Calculated properties

At the r2SCAN+rVV10 level, Rh_1 on bare monoclinic HfO<sub>2</sub>(-111) (remark: this method missed its lab check on metal adatoms; the adatom is metastable, as it's lower once it enters or rearranges the surface) shows a ΔE<sub>ads</sub> from the free atom (negative = exothermic) of -2.793 eV. At the RPBE level, one Y adatom on a bare (010)-oriented NiSi surface (Pnma cell with its shortest axis along b) (remark: the same calculation in r2SCAN+rVV10 missed its lab check on metal adatoms; the adatom is metastable, as it's lower once it enters or rearranges the surface; the thin slab distorts; the surface is metastable, as it has a lower form) shows a ΔE<sub>ads</sub> from the free atom (negative = exothermic) of -5.308 eV. According to DFT (PBEsol), Ni_1 on Hf(0001) (remark: the same calculation in r2SCAN+rVV10 missed its lab check on metal adatoms) has a ΔE<sub>ads</sub> from the free atom (negative = exothermic) of -5.666 eV. According to HSE06+D3(BJ)//r2SCAN+rVV10, Pd_1 on monolayer MoTe<sub>2</sub> (remark: the same calculation in r2SCAN+rVV10 missed its lab check on metal adatoms) has a ΔE<sub>ads</sub> from the free atom (negative = exothermic) of -2.656 eV. According to RPBE, Pd_1 on Zn(0001) (remark: the same calculation in r2SCAN+rVV10 missed its lab check on metal adatoms) has a ΔE<sub>ads</sub> from the free atom (negative = exothermic) of -2.524 eV. According to RPBE, a single Ag atom adsorbed on the Ni(111) surface at a biaxial tensile strain of 1.5% (remark: the same calculation in r2SCAN+rVV10 missed its lab check on metal adatoms) has a ΔE<sub>ads</sub> from the free atom (negative = exothermic) of -1.980 eV. At the RPBE level, Mn_1 on Nb(110) (remark: the same calculation in r2SCAN+rVV10 missed its lab check on metal adatoms) shows a ΔE<sub>ads</sub> from the free atom (negative = exothermic) of -2.649 eV. According to DFT (PBEsol), an individual Pb adatom on the (2×1) reconstruction of Si(100) with all dimer atoms singly H-terminated (remark: the same calculation in r2SCAN+rVV10 missed its lab check on metal adatoms) has a ΔE<sub>ads</sub> from the free atom (negative = exothermic) of -2.066 eV. According to rev-vdW-DF2, In/θ-TaN(0001) (single adatom, clean Ta-terminated surface) (remark: the same calculation in r2SCAN+rVV10 missed its lab check on metal adatoms) has a ΔE<sub>ads</sub> from the free atom (negative = exothermic) of -3.081 eV. According to r2SCAN+rVV10, a single Co adatom on Cu(100) with Au in a quarter of its top layer (remark: this method missed its lab check on metal adatoms; the added element's arrangement is assumed) has a ΔE<sub>ads</sub> from the free atom (negative = exothermic) of -3.318 eV. According to RPBE, a single Ni atom adsorbed on the Mo(110) surface at a biaxial tensile strain of 3% (remark: the same calculation in r2SCAN+rVV10 missed its lab check on metal adatoms) has a ΔE<sub>ads</sub> from the free atom (negative = exothermic) of -4.109 eV. According to DFT (PBEsol), one Zn adatom on 4H-polytype SiC(0001) with every top Si capped by one H (remark: the same calculation in r2SCAN+rVV10 missed its lab check on metal adatoms) has a ΔE<sub>ads</sub> from the free atom (negative = exothermic) of -0.050 eV.